First-principles data

Task: estimate the GGA-PBEsol result for PbHgSe2 (P3m1).
Answer: hole effective mass mh* harmonically averaged over directions 0.513 m_0

Q: What does rev-vdW-DF2 give for Mo2W2SeTe7 (Pm) (2 + 2 superlattice) (remark: doubtful)?
A: The hole effective mass mh* harmonically averaged over directions is 1.928 m_0.

Task: estimate the r²SCAN result for CdPbSSe (R3m).
Answer: hole effective mass mh* harmonically averaged over directions 0.511 m_0

Q: What does SCAN give for Mg₃O₂S (P3̄m1) (remark: doubtful)?
A: The hole effective mass mh* harmonically averaged over directions is 0.517 m_0.

Q: What does PBE+rVV10L give for NaCl-type calcium telluride?
A: The hole effective mass mh* harmonically averaged over directions is 0.317 m_0.

Q: What does PBE+D3(BJ) give for ordered W₀.₅Mo₀.₅SSe (P3m1)?
A: The hole effective mass mh* harmonically averaged over directions is 0.758 m_0.

Q: What does PBEsol+D3(BJ) give for ordered Al₀.₅Ga₀.₅N (P4̄m2) (4 + 4 superlattice)?
A: The hole effective mass mh* harmonically averaged over directions is 0.719 m_0.

Task: estimate the GGA-PBE result for SSeSn (I2₁2₁2₁) (remark: doubtful).
Answer: hole effective mass mh* harmonically averaged over directions 0.640 m_0

Q: What does GGA-PBEsol give for CsSnClBr2 (Pmmm)?
A: The hole effective mass mh* harmonically averaged over directions is 0.352 m_0 and the frequency of the highest optical mode at Γ in the computed cell is 131.3 cm-1.

Q: What does PBE+D3(BJ) give for Al₂AsPS₄Se₄ (P2) (1 + 1 superlattice)?
A: The hole effective mass mh* harmonically averaged over directions is 0.895 m_0.

Task: estimate the GLLB-SC result for cubic perovskite strontium titanate (remark: doubtful).
Answer: hole effective mass mh* harmonically averaged over directions 1.224 m_0

Q: What does r²SCAN give for Al₂LaO₆Sb (P4/mmm) (2 + 2 superlattice) (remark: doubtful)?
A: The hole effective mass mh* harmonically averaged over directions is 1.054 m_0.

Task: estimate the GGA-PBE result for CaCdCl₂H₂O₂ (P3m1) (1 + 1 superlattice) (remark: doubtful).
Answer: hole effective mass mh* harmonically averaged over directions 1.694 m_0

Task: estimate the PBE+D3(BJ) result for TiCl₄ (titanium tetrachloride) (P2/c) (remark: doubtful).
Answer: hole effective mass mh* harmonically averaged over directions 1.288 m_0

Q: What does GGA-PBEsol give for ordered Zn₀.₅Hg₀.₅HfO₃ (R3̄) (2 + 2 superlattice)?
A: The hole effective mass mh* harmonically averaged over directions is 2.144 m_0.

Task: estimate the GGA-PBE result for In2AlGaO6 (R3).
Answer: hole effective mass mh* harmonically averaged over directions 1.753 m_0